First-principles data

formula, symmetry, functional, mean atoms-in-molecules (AIM) basin volume for Ti [Å^3], mean atoms-in-molecules (AIM) basin volume for Rh [Å^3], mean atoms-in-molecules (AIM) basin volume for Zn [Å^3]
orthorhombic TiRhZn2, "Pmmn, #59", DFT (r2SCAN), 10.0, 19.2, 13.7